First-principles data

Crystal	Space group	Functional	Volume [Å³ per atom]
La4GaC	Cmc21	r2SCAN	28.6